At the SCAN level, BaSr2Zr2PbO9 in P3m1 (remark: doubtful: the cell and its end members may not have kept one structure) shows an E_mix (ref. Ba3Zr2PbO9 and Sr3Zr2PbO9, both P-3m1) of 0.121 meV/atom.